Formula  Space group  System  Method  Remark  E_form [eV per atom]  experimental value
MgZnSiO4  P2/m  -  DFT (r2SCAN)  -  -2.54  -
CdZn₂STeSe  I2₁2₁2₁, no. 24  -  DFT (r2SCAN)  -  -0.57  -
Ba₂SrMgSi₂  Pmc2₁, no. 26  -  LAK  doubtful: it includes the strain energy of another functional's geometry  -0.33  -
Ag₂Cu₃  P4/mmm, no. 123  -  MACE-MPA-0 (machine-learned potential)  -  0.06  -
Ga₂Te₅  Cmc2₁, no. 36  2D sheet, 1 layer  PET-OMat-S+D3(BJ) (machine-learned potential)  -  -0.10  -
BiSO₃F  P2₁/m, no. 11  -  hybrid DFT (HSE06)  doubtful: it includes the strain energy of another functional's geometry  -1.46  -
Zr₂NbCN₂  P3̄m1, no. 164  -  optB88-vdW  doubtful: it includes the strain energy of another functional's geometry  -1.46  -
MgS  P6₃mc, no. 186  -  DFT (PBEsol)  -  -1.42  MgS (rock-salt, Fm-3m): formation enthalpy = -351 kJ/mol (298 K)
TiIrGa₅  P4/mmm, no. 123  -  hybrid DFT (HSE06)  -  -0.45  -
Ge2SnClF7  Cm  -  rev-vdW-DF2  -  -2.12  -
CoCu4  R-3m  -  DFT (PBEsol)  -  0.06  -
BaSrCa₂Te₈  P422, no. 89  -  TPSS  doubtful: it includes the strain energy of another functional's geometry  -1.20  -